Relaxed structures from a DFT study of an O vacancy near the interface of Al2SiO5 on GaN(0001)

They can include metastable forms and reference structures, such as a clean host or a free molecule. Learned potentials proposed many of the starting structures, and made any amorphous part.

A reaction's end (Al30Ga75H6N75O75Si15), relaxed in r2SCAN:
276
Lattice="11.4785 0 0 -0.4415 11.47 0 0.5053 -0.5656 23.5528" pbc="T T T"
N 3.598 0.899 0.025
N 7.245 8.577 0.044
N 1.007 10.113 0.036
N 0.476 1.64 0.057
N 2.701 3.94 0.079
N 8.081 5.53 0.08
N 10.291 7.824 0.064
N 9.392 10.847 0.075
Ga 8.47 0.701 0.499
Ga 5.395 1.467 0.495
Ga 7.578 3.71 0.547
Ga 3.646 7.509 0.532
Ga 10.694 2.983 0.642
Ga 4.511 4.49 0.582
Ga 1.423 5.272 0.624
Ga 9.885 5.98 0.607
Ga 6.701 6.799 0.625
Ga 5.857 9.806 0.559
Ga 2.831 10.529 0.583
Ga 2.253 2.169 0.683
Ga 0.596 8.309 0.653
Ga 8.944 9.057 0.721
Ga -0.32 11.355 0.714
N 8.484 0.668 2.48
N 5.41 1.424 2.475
N 7.61 3.721 2.514
N 3.629 7.542 2.529
N 5.859 9.86 2.524
N 2.771 10.598 2.547
N 2.305 2.172 2.608
N 10.702 2.961 2.588
N 4.52 4.479 2.551
N 1.439 5.276 2.577
N 9.838 6.02 2.566
N 6.733 6.79 2.581
N 0.575 8.314 2.586
N 8.958 9.08 2.636
N -0.332 11.358 2.631
Ga 6.728 0.166 3.166
Ga 3.657 0.905 3.189
Ga 0.541 1.682 3.244
Ga 8.923 2.449 3.169
Ga 5.845 3.21 3.157
Ga 2.761 3.978 3.191
Ga 11.155 4.748 3.209
Ga 8.058 5.507 3.178
Ga 4.957 6.269 3.171
Ga 1.897 7.043 3.228
Ga 10.287 7.797 3.227
Ga 7.167 8.574 3.202
Ga 4.092 9.321 3.171
Ga 1.019 10.096 3.231
Ga 9.364 10.877 3.221
N 6.736 0.167 5.128
N 3.646 0.918 5.148
N 8.941 2.45 5.126
N 5.849 3.218 5.116
N 2.757 3.975 5.149
N 8.064 5.511 5.137
N 4.961 6.278 5.131
N 4.087 9.338 5.137
N 0.553 1.681 5.19
N 11.161 4.745 5.156
N 1.885 7.049 5.175
N 10.284 7.815 5.175
N 7.171 8.58 5.155
N 1.005 10.108 5.18
N 9.381 10.874 5.166
Ga 11.589 -0.103 5.824
Ga 8.501 0.676 5.785
Ga 5.407 1.444 5.768
Ga 2.326 2.196 5.805
Ga 10.704 2.964 5.783
Ga 7.613 3.722 5.759
Ga 4.525 4.496 5.765
Ga 1.448 5.259 5.791
Ga 9.835 6.022 5.771
Ga 6.724 6.786 5.764
Ga 3.658 7.558 5.792
Ga 0.573 8.329 5.821
Ga 8.939 9.085 5.79
Ga 5.843 9.852 5.786
Ga 2.773 10.607 5.814
N 8.519 0.676 7.734
N 5.398 1.458 7.713
N 10.717 2.969 7.734
N 7.62 3.722 7.713
N 4.519 4.503 7.718
N 1.454 5.269 7.74
N 9.851 6.027 7.714
N 6.722 6.788 7.717
N 3.66 7.563 7.74
N 8.943 9.081 7.746
N 5.84 9.859 7.743
N 11.582 -0.103 7.79
N 2.321 2.198 7.775
N 0.586 8.351 7.774
N 2.767 10.611 7.779
Ga 6.733 0.194 8.325
Ga 8.072 5.521 8.298
Ga 3.66 0.92 8.403
Ga 0.542 1.689 8.392
Ga 8.956 2.463 8.365
Ga 5.84 3.241 8.356
Ga 2.77 3.998 8.39
Ga 11.173 4.751 8.356
Ga 4.956 6.275 8.387
Ga 1.906 7.052 8.387
Ga 10.293 7.814 8.352
Ga 7.168 8.571 8.361
Ga 4.082 9.326 8.432
Ga 9.366 10.854 8.419
Ga 1.01 10.134 8.463
N 6.732 0.233 10.239
N 8.098 5.536 10.226
N 8.974 2.478 10.325
N 5.836 3.264 10.303
N 11.193 4.75 10.312
N 4.946 6.264 10.342
N 1.914 7.055 10.324
N 10.328 7.804 10.287
N 7.152 8.559 10.313
N 3.661 0.924 10.37
N 0.526 1.688 10.359
N 2.761 4.005 10.36
N 4.078 9.31 10.397
N 9.328 10.836 10.405
N 1.001 10.176 10.471
Ga 7.621 3.779 10.846
Ga 9.854 6.034 10.845
Ga 8.459 0.7 10.946
Ga 5.426 1.462 10.937
Ga 2.311 2.206 10.89
Ga 6.73 6.756 10.866
Ga 0.598 8.33 10.932
Ga 5.861 9.896 10.887
Ga 11.507 -0.071 11.04
Ga 10.72 2.999 10.976
Ga 4.526 4.511 11.037
Ga 1.458 5.302 10.963
Ga 8.93 8.996 11.001
Ga 3.654 7.526 11.107
Ga 2.825 10.615 11.121
H 9.038 8.555 12.466
O 6.79 6.235 12.63
O 6.004 10.491 12.564
O 7.641 3.777 12.697
O 9.813 5.675 12.698
O 0.966 8.255 12.733
O 8.39 1.054 12.814
O 5.484 1.835 12.797
O 2.269 2.106 12.759
O 11.116 0.357 12.893
O 11.132 3.162 12.885
O 4.2 4.208 12.905
O 1.218 5.477 12.873
O 3.6 7.1 12.898
O 3.277 10.64 12.907
Al 7.157 2.221 13.401
Al 0.636 1.773 13.513
Al 11.17 4.842 13.482
Al 8.217 5.392 13.488
Al 3.915 2.349 13.59
Al 2.22 6.629 13.832
Al 9.529 0.132 13.862
O 8.148 10.034 13.941
Si 6.455 10.036 14.007
Al 6.213 6.903 14.174
Si 0.563 8.84 14.18
O 5.906 8.565 14.313
Si 4.479 4.908 14.432
Si 2.834 10.923 14.413
O 10.495 8.804 14.499
O 1.319 10.248 14.462
O 8.02 6.968 14.572
O 3.481 1.041 14.744
Al 8.803 8.555 14.795
O 8.747 4.467 14.889
O 7.21 2.316 15.079
O 4.287 3.335 15.109
O 3.051 5.526 15.118
O 1.205 7.557 15.061
O 0.789 1.683 15.183
O 11.181 5.275 15.25
O 6.067 11.046 15.173
O 9.733 0.687 15.448
O 3.527 10.359 15.838
Si 9.764 4.76 16.033
Al 0.111 6.777 16.399
O 8.529 9.15 16.365
H 4.621 8.418 16.524
Al 1.114 0.902 16.627
Al 3.779 2.295 16.593
Si 6.747 2.393 16.565
H 5.36 8.426 16.559
Al 5.207 11.027 16.659
O 5.402 1.442 16.811
O 10.093 3.384 16.876
O 1.658 3.548 16.946
O 0.794 10.639 16.928
Al 9.526 1.291 16.997
Al 2.756 4.978 16.955
O 9.682 6.119 16.954
O 6.59 3.853 17.185
O 2.748 1.018 17.328
O 11.163 8.188 17.343
O 1.457 6.183 17.392
Al 2.666 10.664 17.419
O 7.836 1.593 17.546
O 3.988 3.782 17.687
O 3.873 6.519 17.746
Al 11.666 3.271 17.755
O 6.692 6.733 17.756
Si 8.162 9.655 17.802
O 6.558 10.114 17.785
O 11.299 1.396 17.904
Si 0.412 9.43 17.963
O 9.414 -0.34 18.183
Al 8.422 6.704 18.226
O 2.042 9.035 18.17
O 4.234 10.764 18.221
Al 2.4 7.293 18.445
Al 5.524 4.011 18.566
Si 5.303 6.837 18.559
O 8.467 8.412 18.802
O 11.304 4.104 19.237
Al 5.46 10.019 19.229
O 11.26 10.162 19.225
Al 10.759 0.112 19.258
O 8.805 5.291 19.282
O 4.965 8.255 19.305
Al 7.548 1.699 19.399
O 9.161 2.53 19.495
O 6.198 2.774 19.622
O 5.368 5.505 19.558
Si 9.733 4.082 19.708
O 7.13 0.042 19.966
O 2.059 6.949 20.055
O 10.68 0.868 20.906
O 5.372 9.99 21.082
O 1.755 -0.393 21.298
O 1.413 2.539 21.3
O 10.093 3.806 21.334
O 2.329 4.697 21.293
O 9.4 7.267 21.297
O 6.369 7.444 21.337
O 8.057 9.811 21.345
O 7.653 1.934 21.355
O 4.612 2.586 21.411
O 2.941 9.026 21.354
Al 9.429 2.117 21.54
Si 6.241 2.9 21.52
Al 0.456 4.206 21.547
O 6.714 4.437 21.501
Al 5.673 5.826 21.507
O 0.294 6.002 21.476
Si 2.419 6.325 21.491
O 4.056 6.644 21.495
Al 4.617 8.399 21.512
O 0.24 8.626 21.455
Si 6.778 10.768 21.48
Al 7.939 8.095 21.699
Al 0.832 0.963 21.756
Al 3.049 3.178 21.785
Si 1.531 9.569 21.812
Si 10.883 7.293 21.86
H 4.054 0.337 22.557
H 8.55 4.975 22.613
H 9.899 10.203 22.609
N 7.192 -0.372 23.253
N 9.472 1.906 23.433
N 6.318 2.665 23.423
N 2.323 6.498 23.366
N 11.701 4.146 23.505
N 5.481 5.687 23.526
N 4.641 8.709 23.485

A reaction's end (Al30Ga75H6N75O75Si15), relaxed in r2SCAN:
276
Lattice="11.4785 0 0 -0.4415 11.47 0 0.5053 -0.5656 23.5528" pbc="T T T"
N 3.591 0.915 0.027
N 7.24 8.596 0.039
N 0.998 10.124 0.039
N 0.473 1.657 0.064
N 2.701 3.955 0.079
N 8.077 5.544 0.075
N 10.285 7.838 0.059
N 9.385 10.864 0.074
Ga 8.461 0.716 0.499
Ga 5.388 1.485 0.495
Ga 3.637 7.526 0.527
Ga 10.692 2.998 0.649
Ga 7.574 3.726 0.551
Ga 4.511 4.507 0.578
Ga 1.421 5.289 0.62
Ga 9.88 5.995 0.604
Ga 6.697 6.817 0.618
Ga 5.849 9.821 0.556
Ga 2.823 10.544 0.586
Ga 2.249 2.186 0.687
Ga 0.59 8.319 0.652
Ga 8.939 9.072 0.717
Ga -0.326 11.371 0.716
N 8.476 0.681 2.479
N 5.402 1.438 2.476
N 7.602 3.732 2.517
N 4.515 4.489 2.549
N 3.621 7.552 2.527
N 5.851 9.873 2.523
N 2.763 10.61 2.55
N 2.299 2.185 2.612
N 10.695 2.972 2.594
N 1.433 5.286 2.574
N 9.83 6.03 2.564
N 6.726 6.801 2.575
N 0.567 8.323 2.586
N 8.951 9.092 2.634
N -0.34 11.371 2.633
Ga 6.72 0.179 3.166
Ga 3.65 0.917 3.192
Ga 0.535 1.694 3.248
Ga 8.916 2.46 3.174
Ga 5.838 3.22 3.162
Ga 2.756 3.99 3.192
Ga 11.149 4.76 3.21
Ga 8.049 5.518 3.177
Ga 4.951 6.28 3.167
Ga 1.89 7.052 3.226
Ga 10.278 7.807 3.225
Ga 7.159 8.584 3.197
Ga 4.085 9.331 3.17
Ga 1.01 10.107 3.229
Ga 9.355 10.89 3.219
N 6.728 0.177 5.13
N 8.931 2.458 5.133
N 5.841 3.223 5.122
N 8.051 5.516 5.136
N 4.954 6.283 5.128
N 7.161 8.585 5.149
N 4.08 9.344 5.136
N 3.639 0.926 5.152
N 0.546 1.69 5.196
N 2.751 3.982 5.153
N 11.153 4.751 5.156
N 1.876 7.054 5.172
N 10.271 7.821 5.173
N 0.995 10.116 5.178
N 9.37 10.886 5.164
Ga 11.578 -0.096 5.823
Ga 8.491 0.684 5.793
Ga 5.399 1.449 5.777
Ga 2.32 2.203 5.812
Ga 10.695 2.972 5.788
Ga 7.604 3.729 5.767
Ga 4.518 4.503 5.769
Ga 1.44 5.264 5.792
Ga 9.822 6.024 5.767
Ga 6.715 6.793 5.765
Ga 3.65 7.561 5.788
Ga 0.562 8.334 5.814
Ga 8.926 9.096 5.783
Ga 5.839 9.86 5.782
Ga 2.764 10.613 5.808
N 8.508 0.682 7.746
N 5.388 1.457 7.728
N 10.705 2.974 7.741
N 7.607 3.724 7.725
N 4.513 4.505 7.724
N 1.445 5.268 7.742
N 9.833 6.019 7.707
N 6.712 6.791 7.719
N 3.65 7.559 7.735
N 8.926 9.096 7.734
N 5.84 9.866 7.736
N 11.569 -0.099 7.788
N 2.315 2.199 7.787
N 0.568 8.352 7.766
N 2.759 10.611 7.772
Ga 6.726 0.193 8.342
Ga 8.056 5.525 8.311
Ga 10.261 7.814 8.323
Ga 3.65 0.912 8.411
Ga 0.529 1.691 8.393
Ga 8.946 2.467 8.379
Ga 5.828 3.242 8.369
Ga 2.766 4.003 8.398
Ga 11.163 4.757 8.362
Ga 4.949 6.276 8.396
Ga 1.892 7.055 8.378
Ga 7.16 8.573 8.365
Ga 4.086 9.325 8.408
Ga 0.998 10.137 8.447
Ga 9.357 10.858 8.429
N 8.076 5.535 10.244
N 10.272 7.8 10.237
N 6.722 0.23 10.265
N 8.964 2.479 10.343
N 5.822 3.26 10.322
N 11.186 4.758 10.321
N 1.888 7.064 10.316
N 7.149 8.556 10.314
N 3.647 0.899 10.393
N 0.512 1.689 10.359
N 2.764 4.008 10.371
N 4.936 6.26 10.352
N 4.099 9.302 10.354
N 9.323 10.843 10.421
N 0.991 10.172 10.451
Ga 9.838 6.042 10.849
Ga 5.411 1.464 10.938
Ga 2.3 2.206 10.871
Ga 7.611 3.778 10.86
Ga 6.713 6.761 10.887
Ga 0.538 8.329 10.865
Ga 5.861 9.887 10.902
Ga 8.452 0.7 10.974
Ga 10.713 3.006 10.984
Ga 1.458 5.307 10.971
Ga 8.922 8.996 11.011
Ga 11.508 -0.072 11.053
Ga 4.523 4.514 11.076
Ga 3.633 7.54 11.082
Ga 2.82 10.559 11.097
H 9.046 8.596 12.493
O 6.167 10.394 12.592
O 2.242 2.086 12.73
O 7.581 3.803 12.711
O 9.796 5.66 12.7
O 6.783 6.332 12.689
O 0.396 8.226 12.65
O 5.437 1.778 12.825
O 11.131 0.378 12.921
O 8.375 1.081 12.851
O 11.121 3.168 12.89
O 4.244 4.275 12.939
O 1.277 5.412 12.892
O 3.522 7.189 12.858
O 3.3 10.217 12.851
Al 7.113 2.24 13.427
Al 0.642 1.797 13.527
Al 11.179 4.857 13.476
Al 8.195 5.417 13.508
Al 3.813 2.001 13.629
Al 9.564 0.226 13.901
Al 2.431 6.381 13.889
O 8.307 10.075 14.043
Si 6.596 10.146 14.091
Al 6.327 7.155 14.203
Si 0.551 8.564 14.171
Si 2.834 10.551 14.348
O 1.297 9.965 14.439
Si 4.51 4.513 14.531
O 3.318 0.649 14.558
O 8.075 7.024 14.598
O 6.028 8.756 14.618
H 5.17 6.269 14.794
H 5.893 4.353 14.947
O 8.697 4.492 14.916
Al 8.893 8.547 14.929
O 1.394 7.375 14.955
O 10.634 8.253 14.95
O 7.193 2.345 15.101
O 3.933 3.014 15.093
O 6.577 -0.236 15.161
O 0.813 1.763 15.204
O 11.163 5.256 15.243
O 3.215 5.368 15.197
O 9.79 0.762 15.492
O 3.589 10.156 15.82
Si 9.749 4.776 16.033
Al 11.519 6.867 16.308
O 8.663 9.254 16.449
Al 1.073 0.818 16.568
Si 6.707 2.397 16.582
Al 5.219 11.057 16.623
O 5.327 1.497 16.823
Al 3.626 2.385 16.797
O 10.118 3.391 16.866
O 9.653 6.14 16.942
O 0.754 10.562 16.851
Al 9.523 1.401 17.026
Al 2.807 5.043 17.007
O 1.815 3.496 17.053
O 6.66 3.863 17.215
O 2.71 0.941 17.282
O 1.441 6.184 17.31
Al 2.69 10.606 17.352
O 7.799 1.575 17.541
O 11.238 8.103 17.551
Al 0.247 3.264 17.721
O 4.081 3.886 17.712
O 3.86 6.602 17.73
O 6.682 6.759 17.729
O 6.551 10.122 17.755
O 11.323 1.404 17.888
Si 8.164 9.703 17.862
Si 0.421 9.445 18.004
Al 8.412 6.721 18.229
O 2.06 9.081 18.202
O 4.239 10.798 18.177
O 9.382 -0.289 18.272
Al 2.325 7.313 18.402
Si 5.298 6.894 18.539
Al 5.617 4.083 18.59
O 8.425 8.426 18.837
O 11.321 4.107 19.191
Al 5.449 10.064 19.212
O 11.296 10.248 19.231
Al 10.765 0.174 19.266
O 8.809 5.29 19.267
O 4.983 8.306 19.292
Al 7.558 1.706 19.393
O 9.181 2.527 19.435
O 6.221 2.804 19.633
O 5.386 5.571 19.557
Si 9.754 4.08 19.667
O 7.091 0.064 19.965
O 2.053 6.936 20.02
O 10.692 0.902 20.923
O 5.34 10.021 21.083
O 1.77 -0.375 21.318
O 7.677 1.961 21.341
O 1.425 2.555 21.3
O 10.108 3.808 21.298
O 2.328 4.716 21.296
O 9.389 7.283 21.296
O 6.355 7.479 21.346
O 8.037 9.84 21.34
O 4.618 2.607 21.404
O 0.226 8.646 21.448
O 2.918 9.008 21.356
Si 6.25 2.923 21.511
O 6.708 4.466 21.498
Al 5.668 5.858 21.505
O 0.288 6.018 21.469
Si 2.413 6.348 21.472
O 4.048 6.665 21.485
Al 4.608 8.422 21.508
Si 6.752 10.787 21.48
Al 9.444 2.132 21.557
Al 0.462 4.222 21.55
Al 7.931 8.122 21.689
Al 0.845 0.982 21.765
Al 3.056 3.198 21.785
Si 1.521 9.58 21.816
Si 10.875 7.308 21.854
H 4.046 0.351 22.559
H 8.544 4.988 22.608
H 9.896 10.222 22.608
N 7.182 -0.351 23.252
N 9.47 1.925 23.443
N 6.319 2.681 23.415
N 2.317 6.513 23.36
N 11.696 4.159 23.503
N 5.475 5.705 23.523
N 4.632 8.727 23.484

A reaction's end (Al30Ga75H6N75O75Si15), relaxed in HSE06:
276
Lattice="11.4785 0 0 -0.4415 11.47 0 0.5053 -0.5656 23.5528" pbc="T T T"
N 3.592 0.902 0.034
N 1.002 10.114 0.048
N 0.471 1.641 0.065
N 2.696 3.941 0.09
N 8.075 5.529 0.09
N 10.287 7.824 0.076
N 7.239 8.573 0.058
N 9.385 10.846 0.084
Ga 8.465 0.701 0.5
Ga 5.391 1.467 0.497
Ga 7.573 3.708 0.549
Ga 3.639 7.511 0.534
Ga 10.688 2.984 0.643
Ga 4.506 4.49 0.586
Ga 1.419 5.276 0.627
Ga 9.878 5.981 0.616
Ga 6.694 6.796 0.633
Ga 5.853 9.806 0.563
Ga 2.825 10.532 0.591
Ga 2.247 2.17 0.69
Ga 0.592 8.31 0.66
Ga 8.939 9.058 0.728
Ga -0.327 11.357 0.72
N 8.479 0.669 2.482
N 5.406 1.425 2.478
N 7.605 3.72 2.517
N 3.624 7.543 2.532
N 5.855 9.861 2.528
N 2.3 2.174 2.614
N 10.697 2.962 2.59
N 4.516 4.479 2.555
N 1.434 5.277 2.58
N 9.833 6.021 2.573
N 6.727 6.789 2.587
N 0.57 8.315 2.592
N 8.953 9.081 2.642
N 2.767 10.599 2.553
N -0.338 11.36 2.635
Ga 6.723 0.167 3.167
Ga 3.653 0.907 3.192
Ga 0.535 1.684 3.245
Ga 8.919 2.45 3.17
Ga 5.84 3.21 3.158
Ga 2.756 3.979 3.192
Ga 11.151 4.749 3.21
Ga 8.053 5.506 3.18
Ga 4.951 6.27 3.172
Ga 1.893 7.044 3.23
Ga 10.282 7.798 3.23
Ga 7.162 8.574 3.204
Ga 4.088 9.321 3.173
Ga 1.014 10.098 3.233
Ga 9.359 10.879 3.223
N 6.732 0.168 5.129
N 3.643 0.919 5.149
N 8.937 2.45 5.127
N 5.845 3.218 5.117
N 2.754 3.977 5.15
N 8.059 5.511 5.138
N 4.956 6.279 5.132
N 4.084 9.339 5.137
N 0.55 1.683 5.19
N 11.157 4.746 5.155
N 1.882 7.05 5.175
N 10.28 7.816 5.176
N 7.166 8.581 5.156
N 1.002 10.11 5.18
N 9.377 10.876 5.167
Ga 11.586 -0.101 5.822
Ga 8.496 0.677 5.785
Ga 5.404 1.444 5.768
Ga 2.323 2.197 5.803
Ga 10.7 2.965 5.781
Ga 7.61 3.723 5.757
Ga 4.522 4.497 5.764
Ga 1.445 5.26 5.788
Ga 9.831 6.022 5.768
Ga 6.72 6.787 5.762
Ga 3.654 7.559 5.791
Ga 0.569 8.331 5.818
Ga 8.935 9.086 5.788
Ga 5.839 9.853 5.785
Ga 2.77 10.608 5.812
N 8.514 0.678 7.733
N 5.396 1.458 7.713
N 10.713 2.97 7.731
N 7.617 3.722 7.71
N 4.517 4.504 7.716
N 1.451 5.27 7.736
N 9.848 6.028 7.71
N 6.719 6.789 7.714
N 3.657 7.565 7.738
N 8.94 9.084 7.742
N 5.836 9.86 7.742
N 11.579 -0.1 7.786
N 2.319 2.199 7.771
N 0.583 8.354 7.77
N 2.765 10.614 7.776
Ga 6.73 0.194 8.325
Ga 11.17 4.752 8.349
Ga 8.069 5.521 8.293
Ga 10.289 7.816 8.343
Ga 3.657 0.922 8.399
Ga 0.54 1.692 8.386
Ga 8.954 2.465 8.362
Ga 5.838 3.242 8.352
Ga 2.767 3.999 8.384
Ga 4.954 6.276 8.382
Ga 1.902 7.053 8.38
Ga 7.165 8.572 8.356
Ga 4.079 9.328 8.429
Ga 9.364 10.857 8.413
Ga 1.007 10.137 8.455
N 6.73 0.232 10.24
N 8.096 5.534 10.219
N 8.974 2.481 10.321
N 5.836 3.266 10.299
N 11.19 4.751 10.303
N 4.945 6.263 10.336
N 1.909 7.057 10.314
N 10.326 7.805 10.276
N 7.149 8.558 10.306
N 3.661 0.927 10.364
N 0.526 1.692 10.353
N 2.757 4.007 10.354
N 4.075 9.311 10.394
N 9.327 10.841 10.396
N 0.998 10.181 10.459
Ga 7.621 3.779 10.844
Ga 9.852 6.035 10.832
Ga 8.459 0.703 10.939
Ga 5.426 1.466 10.932
Ga 2.31 2.208 10.886
Ga 6.73 6.754 10.858
Ga 0.594 8.335 10.919
Ga 5.858 9.895 10.883
Ga 11.505 -0.066 11.029
Ga 10.721 3.003 10.97
Ga 4.522 4.511 11.027
Ga 1.454 5.305 10.954
Ga 8.929 8.999 10.984
Ga 3.648 7.524 11.096
Ga 2.821 10.618 11.112
H 9.046 8.567 12.456
O 6.798 6.233 12.623
O 6.005 10.465 12.568
O 7.642 3.774 12.695
O 9.814 5.671 12.682
O 0.957 8.274 12.716
O 8.387 1.05 12.808
O 5.49 1.838 12.792
O 2.272 2.105 12.754
O 11.115 0.366 12.883
O 11.141 3.167 12.876
O 4.202 4.203 12.896
O 1.212 5.48 12.862
O 3.592 7.091 12.885
O 3.259 10.659 12.901
Al 7.161 2.221 13.404
Al 0.638 1.776 13.508
Al 11.166 4.846 13.475
Al 8.225 5.39 13.479
Al 3.919 2.347 13.581
Al 2.228 6.61 13.827
Al 9.529 0.133 13.853
O 8.159 10.028 13.934
Si 6.467 10.022 14.007
Al 6.225 6.896 14.165
Si 0.57 8.833 14.17
O 5.921 8.553 14.322
Si 4.485 4.902 14.418
Si 2.833 10.927 14.411
O 10.506 8.783 14.501
O 1.328 10.236 14.472
O 8.027 6.963 14.561
O 3.487 1.045 14.742
Al 8.813 8.548 14.789
O 8.774 4.474 14.876
O 1.22 7.55 15.039
O 7.228 2.314 15.082
O 4.308 3.331 15.095
O 3.058 5.509 15.11
O 0.794 1.675 15.175
O 11.189 5.294 15.239
O 6.086 11.027 15.177
O 9.734 0.682 15.439
O 3.538 10.368 15.83
Si 9.779 4.778 16.028
Al 0.128 6.79 16.384
O 8.526 9.145 16.356
H 4.633 8.424 16.527
Al 1.143 0.936 16.633
Al 3.821 2.283 16.572
Si 6.773 2.384 16.57
H 5.373 8.428 16.568
Al 5.22 11.014 16.653
O 5.431 1.428 16.805
O 10.1 3.42 16.883
Al 2.752 4.963 16.947
O 9.687 6.136 16.944
O 0.823 10.669 16.942
Al 9.53 1.225 17.003
O 1.643 3.546 16.959
O 6.596 3.834 17.196
O 2.779 1.032 17.323
O 11.192 8.207 17.318
O 1.468 6.186 17.38
Al 2.682 10.674 17.409
O 7.858 1.589 17.56
O 3.994 3.773 17.665
O 3.879 6.515 17.746
Al 11.65 3.279 17.76
O 6.696 6.719 17.77
Si 8.171 9.637 17.796
O 6.574 10.106 17.796
O 11.293 1.396 17.899
Si 0.437 9.442 17.953
O 9.432 -0.358 18.175
Al 8.43 6.694 18.221
O 2.058 9.037 18.16
O 4.25 10.756 18.211
Al 2.408 7.29 18.441
Al 5.52 4.002 18.565
Si 5.305 6.826 18.563
O 8.484 8.399 18.79
Al 5.465 10.003 19.226
O 11.277 10.163 19.216
Al 10.773 0.108 19.258
O 11.31 4.092 19.256
O 8.826 5.292 19.279
O 4.972 8.246 19.304
Al 7.547 1.703 19.416
O 9.159 2.534 19.522
O 6.189 2.77 19.631
O 5.359 5.495 19.559
Si 9.741 4.082 19.717
O 7.142 0.042 19.983
O 2.062 6.948 20.051
O 10.685 0.87 20.902
O 5.37 9.984 21.076
O 1.747 -0.395 21.315
O 1.414 2.542 21.317
O 10.096 3.814 21.342
O 2.321 4.7 21.306
O 9.4 7.267 21.317
O 7.646 1.944 21.363
O 4.606 2.598 21.421
O 6.36 7.44 21.354
O 2.933 9.023 21.371
O 8.046 9.795 21.357
Al 9.427 2.123 21.535
Si 6.234 2.905 21.527
O 6.699 4.442 21.509
Al 5.658 5.827 21.519
O 0.312 6.015 21.492
Si 2.4 6.33 21.495
O 4.043 6.645 21.503
Al 4.609 8.398 21.526
O 0.235 8.629 21.471
Si 6.774 10.757 21.485
Al 0.457 4.21 21.562
Al 7.932 8.083 21.718
Al 0.83 0.967 21.765
Al 3.044 3.185 21.798
Si 1.526 9.57 21.827
Si 10.884 7.296 21.876
H 4.046 0.34 22.569
H 8.544 4.974 22.624
H 9.893 10.2 22.62
N 7.187 -0.374 23.254
N 9.467 1.906 23.432
N 6.313 2.665 23.429
N 2.318 6.501 23.373
N 11.695 4.15 23.516
N 5.473 5.687 23.537
N 4.636 8.713 23.494
